We ran ωB97M-V/C-PCM//B3LYP-D4 on Ga(OH)$_{2}$(H$_{2}$O)–AsH$_{2}$ + H$_{3}$O⁺(aq) (Ga–As acid hydrolysis, GaAs cluster model) (extra explicit H2O: 4, etchant: 1 mol/L, reaction type: hydrolysis) (remark: this method missed its lab check; the metal has fewer neighbors than in many solids, so may react far more easily than its film; the metal may hold too few waters; ωB97M-V's barriers on metals are below measured ones) and found that its Gibbs energy of activation at 25 °C taken as the largest increase from the reactants or any preceding minimum is 92.7 kJ/mol and its base-10 logarithm of the per-bond Eyring rate in s⁻¹ at 25 °C and an etchant concentration of 1 mol L⁻¹ is -3.5.
We ran ωB97M-V/SMD//B3LYP-D4 on the aqueous reaction in which the HO$_{2}$⁻ anion oxidizes the silicon–germanium bond of the SiGe model cluster SiH(GeH$_{3}$)$_{2}$-GeH$_{3}$ (explicit solvation by 3 extra waters, 1 molar etchant, oxidation in more than one elementary step) (remark: this method missed its lab check; ωB97M-V's barriers for Ge and SiGe are far above those from measured etch rates) and found that its Gibbs energy of activation at 25 °C taken as the largest increase from the reactants or any preceding minimum is 63.3 kJ/mol, its base-10 logarithm of the per-bond Eyring rate in s⁻¹ at 25 °C and an etchant concentration of 1 mol L⁻¹ is 1.7 and its log_10 of the per-bond second-order Eyring rate constant (M⁻¹ s⁻¹) at 25 °C in the dilute limit is 1.7.
We ran ωB97M-V/C-PCM//B3LYP-D4 on Si(OH)$_{2}$F-OSi(OH)$_{3}$ + NH$_{4}$⁺/F⁻ (aqueous Si–O cleavage, SiO$_{2}$ cluster model) (microsolvated by 3 additional H2O, c(preassociated etchant) = 1 mol/L, associative path) (remark: this method missed its lab check) and found that its Gibbs energy of activation at 25 °C taken as the largest increase from the reactants or any preceding minimum is 53.1 kJ/mol and its decadic logarithm of the Eyring–Polanyi rate per bond in s⁻¹ at 25 °C with the pre-formed etchant complex at 1 mol dm⁻³ is 3.5.
When the aqueous cleavage of the Si-N bond of Si(NH2)2(OH)-NH2 (a cluster model of silicon nitride) by acid hydrolysis with H3O⁺ (3 further explicit waters, etchant at 1 mol/L, an alternative to the lowest path found, associative path) is calculated with LC-ωPBE-D3(BJ)/SMD//B3LYP-D4 (remark: this method missed its lab check; a structure keeps a stray imaginary mode; ωB97M-V's Si-N barriers are far below those from measured etch rates), the Gibbs energy of activation at 25 °C taken as the largest increase from the reactants or any preceding minimum is 38.7 kJ/mol.
We ran ωB97M-V/C-PCM//B3LYP-D4 on the aqueous cleavage of the Sn-O bond of Sn(OH)3-OSi(OH)3 (a cluster model of a silicate of Sn) by acid hydrolysis with H3O⁺ (extra explicit H2O: 3, etchant: 1 mol/L, reaction type: hydrolysis) (remark: this method missed its lab check; the metal has fewer neighbors than in many solids, so may react far more easily than its film; the metal may hold too few waters; ωB97M-V's barriers on metals are below measured ones; forms with a further bridge, which can be much lower, were left out) and found that its Gibbs energy of activation at 25 °C taken as the largest increase from the reactants or any preceding minimum is 57.7 kJ/mol and its base-10 logarithm of the per-bond Eyring rate in s⁻¹ at 25 °C and an etchant concentration of 1 mol L⁻¹ is 2.7.
When HCl-induced splitting of Si(OH)$_{2}$F-OSiH$_{3}$ (SiO$_{2}$ model cluster) at its Si–O bond under aqueous conditions (with 3 extra waters treated explicitly, 1 mol L⁻¹ preassembled etchant, direct pathway involving no adduct) is calculated with ωB97M-V/SMD//B3LYP-D4 (remark: this method missed its lab check), the Gibbs energy of activation at 25 °C taken as the largest increase from the reactants or any preceding minimum is 84.8 kJ/mol and the decadic logarithm of the Eyring–Polanyi rate per bond in s⁻¹ at 25 °C with the pre-formed etchant complex at 1 mol dm⁻³ is -2.1.
When the acid hydrolysis of the Si-O bond in Si(OCH$_{3}$)$_{2}$(CH$_{2}$CH$_{2}$CH$_{3}$)-OCH$_{3}$ by aqueous H$_{3}$O⁺ (3 extra explicit H2O, [etchant] = 1 M, associative pathway) is calculated with ωB97M-V/SMD//B3LYP-D4 (remark: this method missed its lab check; probably too high, as the hydronium must stay beside the bond), the Gibbs energy of activation at 25 °C taken as the largest increase from the reactants or any preceding minimum is 83.1 kJ/mol, the base-10 logarithm of the per-bond Eyring rate in s⁻¹ at 25 °C and an etchant concentration of 1 mol L⁻¹ is -1.8 and the log_10 of the per-bond second-order Eyring rate constant (M⁻¹ s⁻¹) at 25 °C in the dilute limit is -1.8.
When aqueous Si-O scission with F⁻ as the etching species (Si(OH)$_{3}$-OSi(OH)$_{3}$ cluster for SiO$_{2}$) (3 extra explicit H2O, [etchant] = 1 M, associative pathway) is calculated with DLPNO-CCSD(T)/CBS//B3LYP-D4 plus ωB97M-V/SMD solvation (remark: this method missed its lab check), the Gibbs energy of activation at 25 °C taken as the largest increase from the reactants or any preceding minimum is 52.8 kJ/mol and the base-10 logarithm of the per-bond Eyring rate in s⁻¹ at 25 °C and an etchant concentration of 1 mol L⁻¹ is 3.5.
When the aqueous cleavage of the Si-O bond of Si(OH)2-O in the ring Si(OH)2O(Si(OH)2O)3 (a cluster model of SiO2) by HF2⁻ (1 M etchant, 3 more waters treated explicitly, associative channel, distinct from the lowest-lying path found) is calculated with r2SCAN-D4/SMD//B3LYP-D4 (remark: this method missed its lab check), the Gibbs energy of activation at 25 °C taken as the largest increase from the reactants or any preceding minimum is 52.4 kJ/mol.
We ran r2SCAN-D4/SMD//B3LYP-D4 on the aqueous cleavage of the Si-N bond of Si(OH)3-NHCH3 (a cluster model of SiCN) by water (3 further explicit waters, in pure water, associative path) (remark: this method missed its lab check; ωB97M-V's Si-N barriers are far below those from measured etch rates) and found that its Gibbs energy of activation at 25 °C taken as the largest increase from the reactants or any preceding minimum is 36.4 kJ/mol and its log10 of the per-bond transition state theory rate in s⁻¹ at 25 °C in pure H2O is 6.4.
We ran LC-ωPBE-D3(BJ)/SMD//B3LYP-D4 on the aqueous cleavage of the Si-B bond of Si(OH)3-BH3⁻ (a cluster model of boron-doped silicon) by water (alternative direct route with no adduct rather than the lowest route found, in neat water with 3 additional explicit waters) (remark: this method missed its lab check) and found that its Gibbs energy of activation at 25 °C taken as the largest increase from the reactants or any preceding minimum is 140.8 kJ/mol.
We ran PBE0-D3(BJ)/SMD//B3LYP-D4 on the aqueous cleavage of the Hf-O bond of Hf(OH)3-OZr(OH)3 (a cluster model of doped or mixed HfO2) by OH⁻ (extra explicit H2O: 3, etchant: 1 mol/L, reaction type: hydrolysis) (remark: this method missed its lab check; the metal has fewer neighbors than in many solids, so may react far more easily than its film; the metal may hold too few waters; ωB97M-V's barriers on metals are below measured ones; forms with a further bridge, which can be much lower, were left out) and found that its Gibbs energy of activation at 25 °C taken as the largest increase from the reactants or any preceding minimum is 44.6 kJ/mol and its base-10 logarithm of the per-bond Eyring rate in s⁻¹ at 25 °C and an etchant concentration of 1 mol L⁻¹ is 5.0.
When the aqueous oxidation of the Si-Si bond of SiH(SiH3)2-SiH3 (a cluster model of silicon) by H2O2 with H3O⁺ (3 additional explicit water molecules, 1 M preassociated etchant, single-step oxidation) is calculated with ωB97M-V/SMD//B3LYP-D4 (remark: this method missed its lab check), the Gibbs energy of activation at 25 °C taken as the largest increase from the reactants or any preceding minimum is 142.5 kJ/mol and the decadic logarithm of the Eyring–Polanyi rate per bond in s⁻¹ at 25 °C with the pre-formed etchant complex at 1 mol dm⁻³ is -12.2.
When HF-induced splitting of GeH$_{2}$(SiH$_{3}$)-SiH$_{3}$ (SiGe model cluster) at its Ge–Si bond under aqueous conditions (explicit solvation by 3 extra waters, 1 molar etchant, direct channel, not via an adduct) is calculated with PBE0-D3(BJ)/SMD//B3LYP-D4 (remark: this method missed its lab check; ωB97M-V's barriers for Ge and SiGe are far above those from measured etch rates), the Gibbs energy of activation at 25 °C taken as the largest increase from the reactants or any preceding minimum is 172.6 kJ/mol and the base-10 logarithm of the per-bond Eyring rate in s⁻¹ at 25 °C and an etchant concentration of 1 mol L⁻¹ is -17.4.
When HF$_{2}$⁻-mediated Ga–N bond scission in the GaN model cluster Ga(OH)$_{2}$(H$_{2}$O)-NHGa(OH)$_{2}$(H$_{2}$O) in water (explicit solvation by 3 extra H2O, etchant conc. 1 M, alternate mechanism to the lowest found, via initial addition of the new ligand to the metal) is calculated with ωB97M-V/C-PCM//B3LYP-D4 (remark: this method missed its lab check; the metal has fewer neighbors than in many solids, so may react far more easily than its film; the metal may hold too few waters; ωB97M-V's barriers on metals are below measured ones; forms with a further bridge, which can be much lower, were left out), the Gibbs energy of activation at 25 °C taken as the largest increase from the reactants or any preceding minimum is 61.1 kJ/mol.
We ran ωB97M-V/SMD//B3LYP-D4 on Ti–N bond cleavage in Ti(OH)$_{3}$-NHTi(OH)$_{3}$ (a cluster model of an oxidized titanium nitride surface) by H$_{2}$SO$_{4}$ in aqueous solution (3 further explicit waters, etchant at 1 mol/L, its parts already together, a second alternative to the lowest path found, a path on which the metal first binds the new group) (remark: this method missed its lab check; the metal has fewer neighbors than in many solids, so may react far more easily than its film; the metal may hold too few waters; ωB97M-V's barriers on metals are below measured ones; forms with a further bridge, which can be much lower, were left out) and found that its Gibbs energy of activation at 25 °C taken as the largest increase from the reactants or any preceding minimum is 53.1 kJ/mol.
We ran ωB97M-V/C-PCM//B3LYP-D4 on the aqueous cleavage of the Si-O bond of Si(OH)3-OSiH3 (a cluster model of SiO2) by water (helped by H2PO4⁻) (3 further explicit waters, etchant at 1 mol/L, an alternative to the lowest path found, associative path) (remark: this method missed its lab check) and found that its Gibbs energy of activation at 25 °C taken as the largest increase from the reactants or any preceding minimum is 65.0 kJ/mol.
We ran LC-ωPBE-D3(BJ)/SMD//B3LYP-D4 on the aqueous cleavage of the B-N bond of B(OH)2-NHBH2 (a cluster model of boron nitride) by water (3 further explicit waters, in pure water, associative path) (remark: this method missed its lab check; a lower path may exist) and found that its Gibbs energy of activation at 25 °C taken as the largest increase from the reactants or any preceding minimum is 100.2 kJ/mol and its log10 of the per-bond transition state theory rate in s⁻¹ at 25 °C in pure H2O is -4.8.
When the aqueous cleavage of the Si-N bond of Si(NH2)2-NH in the ring Si(NH2)2NH(SiH2NH) (a cluster model of silicon nitride) by water (3 additional explicit water molecules, pure water, associative pathway, not the lowest one found) is calculated with DLPNO-CCSD(T)/CBS//B3LYP-D4 plus ωB97M-V/SMD solvation (remark: this method missed its lab check; ωB97M-V's Si-N barriers are far below those from measured etch rates), the Gibbs energy of activation at 25 °C taken as the largest increase from the reactants or any preceding minimum is 81.8 kJ/mol.
We ran r2SCAN-D4/SMD//B3LYP-D4 on the Si–H bond-breaking reaction of SiH$_{3}$-H with HF in water (3 extra explicit H2O, [etchant] = 1 M, associative pathway) (remark: this method missed its lab check) and found that its Gibbs energy of activation at 25 °C taken as the largest increase from the reactants or any preceding minimum is 76.7 kJ/mol and its base-10 logarithm of the per-bond Eyring rate in s⁻¹ at 25 °C and an etchant concentration of 1 mol L⁻¹ is -0.7.
We ran LC-ωPBE-D3(BJ)/SMD//B3LYP-D4 on NH$_{3}$-induced splitting of Si(OH)$_{2}$F-OSiH$_{3}$ (SiO$_{2}$ model cluster) at its Si–O bond under aqueous conditions (1 M etchant, 3 more waters treated explicitly, associative channel, distinct from the lowest-lying path found) (remark: this method missed its lab check) and found that its Gibbs energy of activation at 25 °C taken as the largest increase from the reactants or any preceding minimum is 102.4 kJ/mol.
We ran r2SCAN-D4/SMD//B3LYP-D4 on the SiF$_{3}$-OB(OH)$_{2}$ + H$_{3}$O⁺ acid hydrolysis reaction in water (Si-O cleavage, borosilicate glass cluster model) (1 M etchant, 3 more waters treated explicitly, associative channel, distinct from the lowest-lying path found) (remark: this method missed its lab check; rough, as a constrained structure stands in for a saddle; probably too high, as the hydronium must stay beside the bond) and found that its Gibbs energy of activation at 25 °C taken as the largest increase from the reactants or any preceding minimum is 70.4 kJ/mol.
We ran r2SCAN-D4/SMD//B3LYP-D4 on water-induced Si–O bond scission in aqueous Si(OSiH$_{3}$)$_{2}$(OCH$_{3}$)-OSiH$_{3}$ (a molecular model of SiO$_{2}$) (3 additional explicit water molecules, pure water, associative mechanism) (remark: this method missed its lab check) and found that its Gibbs energy of activation at 25 °C taken as the largest increase from the reactants or any preceding minimum is 72.7 kJ/mol and its log10 of the per-bond transition state theory rate in s⁻¹ at 25 °C in pure H2O is 0.1.
We ran LC-ωPBE-D3(BJ)/SMD//B3LYP-D4 on the aqueous reaction in which the HO$_{2}$⁻ anion oxidizes the gallium–arsenic bond of the GaAs model cluster Ga(OH)$_{2}$(H$_{2}$O)-AsH$_{2}$ (explicit solvation by 3 extra waters, 1 molar etchant, oxidation in more than one elementary step) (remark: this method missed its lab check; leaves out a competing branch in which the oxidant splits; B3LYP-D4 and ωB97M-V disagree, so the saddle may be misplaced; the metal has fewer neighbors than in many solids, so may react far more easily than its film; the metal may hold too few waters; ωB97M-V's barriers on metals are below measured ones) and found that its Gibbs energy of activation at 25 °C taken as the largest increase from the reactants or any preceding minimum is 116.8 kJ/mol and its base-10 logarithm of the per-bond Eyring rate in s⁻¹ at 25 °C and an etchant concentration of 1 mol L⁻¹ is -7.7.